Calculated properties

Task: estimate the r2SCAN+rVV10 on rev-vdW-DF2 geometries result for an ordered monolayer of the carboxylic acid C13H10O2 (R-COOH → RCOO* + H*, R = biphenyl-4-yl, H* on a surface anion) on bare AlN(10-10) (3.24 molecules per nm², 1 per cell) (remark: this kind of calculation missed its lab check; such changes were mostly too negative).
Answer: ΔΦ (vacuum level shift, no band bending) -1.84 eV

Task: estimate the BEEF-vdW on rev-vdW-DF2 geometries result for an ordered monolayer of the aminosilane C10H16F9NSi (O-H* + R-SiMe2(NMe2) → O-SiMe2R* + HNMe2, R = 1H,1H,2H,2H-perfluorohexyl) on 4H-SiC(0001), with one OH on each top Si atom (2.44 molecules/nm², 1 per cell) (remark: this kind of calculation missed its lab check; on the hexagonally stacked one of this polytype's two terraces; such changes were mostly too negative; the uncoated slab has two close forms, which differ in work function).
Answer: ΔΦ (vacuum level shift, no band bending) 0.94 eV